Crystal, Symmetry, Case, Functional, Result
InF₃, "Pm3̄m, no. 221", hole-type charge carriers, r2SCAN + SOC, Seebeck coefficient S at T = 900 K and doping concentration 1e+18 cm⁻³ 937 μV K⁻¹; Seebeck coefficient S at T = 900 K and doping concentration 1e+19 cm⁻³ 738 μV K⁻¹; Seebeck coefficient S at T = 900 K and doping concentration 1e+20 cm⁻³ 540 μV K⁻¹; Seebeck coefficient S at T = 900 K and doping concentration 1e+21 cm⁻³ 341 μV K⁻¹
Sr₂BN₂F, "Pnma, no. 62", n-type conduction, HSE06 + SOC, Seebeck coefficient S at T = 900 K and doping concentration 1e+18 cm⁻³ -542 μV K⁻¹; Seebeck coefficient S at T = 900 K and doping concentration 1e+19 cm⁻³ -345 μV K⁻¹; Seebeck coefficient S at T = 900 K and doping concentration 1e+20 cm⁻³ -167 μV K⁻¹